When NbMoCl₈ (No. 5) is calculated with r²SCAN+rVV10, the net spin moment is 0.0 μB per atom.
We ran r²SCAN on HfTaN₂ (No. 194) and found that its net spin moment is 0.0 μB per atom.
We ran HSE06 on BaMg₂As₂ (No. 139) and found that its net spin moment is 0.0 μB per atom.
We ran r²SCAN+rVV10 on Ba₂P (No. 164) and found that its net spin moment is 0.0 μB per atom.
When Ba₂GaSi₃ (No. 25) is calculated with r²SCAN, the net spin moment is 0.0 μB per atom.
We ran r²SCAN+rVV10 on FrCuCl₃ (No. 140) and found that its net spin moment is 0.0 μB per atom.
When RbEr(SO₄)₂ (No. 155) is calculated with r²SCAN (remark: 4f moments left out), the net spin moment is 0.0 μB per atom.
We ran r²SCAN+D4 on ordered Ge₀.₅Si₀.₅F₄ (No. 113) and found that its net spin moment is 0.0 μB per atom.